* La2AlSi2 (space group #71): HSE06 density of states within about 0.2 eV of the Fermi energy 0.519 states/eV per atom, Voigt–Reuss–Hill shear modulus 53.76 GPa, Hill Young's modulus EH 130.4 GPa, isotropic Poisson ratio (VRH) 0.213, longitudinal wave velocity of the polycrystalline aggregate 5.363 km s⁻¹, aggregate shear-wave velocity VS 3.240 km s⁻¹